## K3As2 (P21)
r2SCAN+rVV10 results
formation energy: -0.44 eV per atom

## BiSbS3 (Pnma)
HSE06 results
computed band gap: 1.71 eV

## PtPdOs3Ru5 (Pm)
HSE06+D3 results
volume: 13.3 Å³ per atom

## CuNa3Te2 (Ibam)
DD-r2SCANH with spin-orbit coupling results
excess of the least direct gap over the band gap by DD-r2SCANH: 0.00 eV

## LiCu2SbS4 (I-42m), (001) surface
r2SCAN+rVV10 results
surface energy: 0.55 J/m²

## In2GaAlO6 (Pna21)
r2SCAN results
volume: 11.7 Å³ per atom

## PbSnO3 (Imma)
r2SCAN results
bulk modulus: 164 GPa

## (111) AuCd-type PtNb surface
r2SCAN results
surface energy: 2.25 J/m²

## Hf3C (R-3m)
r2SCAN results
density: 12.69 g/cm³
energy above competing phases: 70 meV/atom
cohesive energy: 7.19 eV/atom
states at Fermi level: 0.66 per eV per atom

## OsSi2P4 (P21)
r2SCAN results
computed least direct gap: 1.32 eV

## Pd6K2B3 (P-3)
r2SCAN results
net magnetic moment: 0.00 μB per atom

## ordered MgBe2Ga0.5Al1.5N4 (P-3m1)
HSE06 with spin-orbit coupling where it matters, over all directions results
mean electron effective mass: 0.35 electron masses

## W3ScB4 (Amm2)
r2SCAN results
bulk modulus: 296 GPa

## Sc5CdLu5SiO18 (Pc)
r2SCAN results
density: 6.74 g/cm³
energy above competing phases: 94 meV/atom
cohesive energy: 6.82 eV/atom

## BaCu2O4 (Cmmm)
r2SCAN+rVV10 results
formation energy: -1.47 eV per atom

## ScLi3O3 (R-3)
HSE06 results
computed band gap: 6.49 eV